baddeleyite (zirconia), Si_{Zr}-C_{O} associate, charge -1, spin 1/2, on the O site with 4 Zr at a mean 2.21 Å, about C1 symmetry, nucleus: O with 3 Zr at 2.04 to 2.17 Å, 3.12 Å from the atom with the most spin by hybrid DFT (HSE06) (remark: this charge is never the stable one) => net p spin on the atom (in its PAW sphere) 0.014 electrons
α-quartz silica, V_{Si}-S_{O} associate, charge -1, spin 1/2, about C1 symmetry, nucleus: O with 2 Si at 1.60 to 1.83 Å, 2.77 Å from the atom with the most spin by hybrid DFT (HSE06) (remark: this charge is never the stable one) => net p spin on the atom (in its PAW sphere) 0.007 electrons
alpha-Al2O3 (space group R-3c), Y on Al's site next to a vacancy of O, charge +1, spin 1/2, about C1 symmetry, nucleus: O with 4 Al at 1.87 to 1.96 Å, 3.29 Å from the atom with the most spin by hybrid DFT (HSE06) => net p spin on the atom (in its PAW sphere) 0.026 electrons
sinoite (disilicon dinitride oxide), N_{O}-N_{O} associate, charge +1, spin 1/2, about Cs symmetry, nucleus: N with 3 Si at 1.71 to 1.74 Å, 3.66 Å from the atom with the most spin, mean of 2 alike by hybrid DFT (HSE06) => net p spin on the atom (in its PAW sphere) 0.007 electrons
baddeleyite-type hafnium oxide, Sr_{Hf}-Si_{Hf} associate, charge -1, spin 1/2, about C1 symmetry, nucleus: O with 3 Hf at 2.05 to 2.12 Å, 2.68 Å from the atom with the most spin by hybrid DFT (HSE06) (remark: this charge is never the stable one) => net p spin on the atom (in its PAW sphere) 0.015 electrons
zircon-type hafnium silicate, V_{O}-B_{Si} associate, charge +2, spin 1/2, about Cs symmetry, nucleus: O with 1 B at 1.41 Å and 1 Hf at 2.25 Å, with the most spin by hybrid DFT (HSE06) => net p spin on the atom (in its PAW sphere) 0.628 electrons
wurtzite aluminum nitride (space group P6_3mc, hexagonal), Zn_{Al}-O_{N} associate, charge +1, spin 1/2, about Cs symmetry, nucleus: N with 3 Al at 1.86 to 1.90 Å and 1 Zn at 1.92 Å, 3.26 Å from the atom with the most spin, mean of 2 alike by hybrid DFT (HSE06) => net p spin on the atom (in its PAW sphere) 0.071 electrons
HZO (space group Pc, monoclinic), N_{O}-Al_{Hf} associate, polar orthorhombic phase, Hf and Zr in alternate (001) planes, charge -1, spin 1/2, on the O site with 2 Hf and 1 Zr at a mean 2.11 Å, about C1 symmetry, nucleus: O with 2 Zr at 2.04 to 2.14 Å and 1 Hf at 2.13 Å, 2.89 Å from the atom with the most spin by hybrid DFT (HSE06) (remark: this charge is never the stable one) => net p spin on the atom (in its PAW sphere) 0.015 electrons
hexagonal lanthanum oxide (space group P-3m1, trigonal), Ge_{La}-Ge_{La} associate, charge +1, spin 1/2, about C1 symmetry, nucleus: O with 5 La at 2.42 to 2.82 Å, 3.31 Å from the atom with the most spin, mean of 2 alike by hybrid DFT (HSE06) (remark: this charge is never the stable one) => net p spin on the atom (in its PAW sphere) 0.019 electrons
β-silicon nitride, Si_{N}-Hf_{Si} associate, charge 0, spin 1/2, on the N site with 3 Si at a mean 1.74 Å, about C1 symmetry, nucleus: N with 4 Si at 1.80 to 2.03 Å, 2.03 Å from the atom with the most spin by hybrid DFT (HSE06) => net p spin on the atom (in its PAW sphere) 0.023 electrons
MgO (space group Fm-3m), Rh on Mg's site, charge -1, spin 1, about Oh symmetry, nucleus: O with 5 Mg at 1.97 to 2.09 Å and 1 Rh at 2.28 Å, 2.28 Å from the atom with the most spin, mean of 6 alike by hybrid DFT (HSE06) => net p spin on the atom (in its PAW sphere) 0.044 electrons
anatase (titanium dioxide), H_{i}-Y_{Ti} associate, charge +1, spin 1/2, about Cs symmetry, nucleus: Ti with 6 O at 1.83 to 2.13 Å, 2.13 Å from the atom with the most spin by hybrid DFT (HSE06) (remark: a lower, rearranged state exists) => net p spin on the atom (in its PAW sphere) -0.003 electrons, net d spin on the atom (in its PAW sphere) -0.018 electrons